Computed values

ordered Hf0.75Ti0.25N in R-3m; LAK (remark: doubtful: it includes the strain energy of another functional's geometry); formation energy: -1.78 eV/atom
LaY2LuO6 in P3m1; DFT-PBE; formation energy: -3.50 eV/atom
TaHgO3 in Pm-3m; DFT-PBE; formation energy: -1.84 eV/atom
Ti2Nb2Si3Ge in Pmm2; optB88-vdW (remark: doubtful: it includes the strain energy of another functional's geometry); formation energy: -0.30 eV/atom
AuNaClBr in R3m; DFT-r2SCAN; formation energy: -0.95 eV/atom
Mg3S2Se in I4/mmm; TPSS; formation energy: -1.49 eV/atom
AlGa2InSe4 in P3m1; PET-MAD-S 1.6+D3(BJ) (machine-learned potential); formation energy: -0.70 eV/atom
CsLiBi2O6 in R3; PW91 (remark: doubtful: it includes the strain energy of another functional's geometry); formation energy: -1.05 eV/atom
Al9Cu2Ni2Ti2 in P3m1; PET-OMat-S (machine-learned potential); formation energy: -0.28 eV/atom
Li2FCl in P4/mmm; DFT-PBE (remark: doubtful: it includes the strain energy of another functional's geometry); formation energy: -2.22 eV/atom
Zn2SrSb2 in P-3m1; SevenNet-l3i5 (machine-learned potential); formation energy: -0.49 eV/atom
Ni3PO4F3 in R3; PBE+U; formation energy: -2.01 eV/atom
LuGa3O6 in Cm; SevenNet-0 (machine-learned potential); formation energy: -2.28 eV/atom
TiSrO3 in P3m1; DFT-PBEsol; formation energy: -2.87 eV/atom [expt.: TiSrO3 (Pm-3m): formation enthalpy = -1680.7 kJ/mol, or -3.4839 eV/atom (298 K)]
ordered Cd0.5Zn0.5Te in P3m1; DFT-PBE; formation energy: -0.44 eV/atom
Ti2HfBa3O9 in Amm2; TPSS; formation energy: -3.29 eV/atom
Al3B3N5Sb in P3m1; rev-vdW-DF2 (remark: doubtful: the cells may differ in a second way, such as a distortion that only some of them made, so their differences needn't come from the stated change); formation energy: -0.44 eV/atom
ordered Hf0.5Zr0.5S2 in P21/c; DFT (LDA) (remark: doubtful: it includes the strain energy of another functional's geometry); formation energy: -1.59 eV/atom
Ba2SrSn3O9 in P4/mmm; DFT-PBEsol; formation energy: -2.29 eV/atom
ordered Cd0.5Hg0.5Se in P-4m2; RPBE; formation energy: -0.33 eV/atom
Al2TaTi in P4/mmm; DFT-PBE (remark: doubtful: it includes the strain energy of another functional's geometry); formation energy: -0.32 eV/atom
Ti2TaHfSi4 in Pmmm; DFT-PBE (remark: doubtful: it includes the strain energy of another functional's geometry); formation energy: -0.43 eV/atom
Ge2CO2 in I-4m2; DFT (LDA); formation energy: -0.82 eV/atom
HfSSe, sheet; r2SCAN+rVV10 (remark: doubtful: it includes the strain energy of another functional's geometry); formation energy: -1.65 eV/atom